Calculated properties

Compound	Space group	Functional	Remark	Energy of mixing from Ni3Sn and Cu3Sn in the Pm-3m structure [meV/atom]
CuNi2Sn	P4/mmm	PBEsol	doubtful: the cell and its end members may not have kept one structure	-8.832